First-principles data

Mo2IrCo (space group P4/mmm, #123)
functional: r2SCAN meta-GGA
density of electronic states g(E) within roughly 0.4 eV on either side of the Fermi level: 0.710 states/eV per atom

(110)-oriented TiPdCuIn surface (space group F-43m, #216), 11.1 Å thick
functional: DFT-LDA
remark: doubtful: it includes the strain energy of another functional's geometry
surface energy: 1.78 J m-2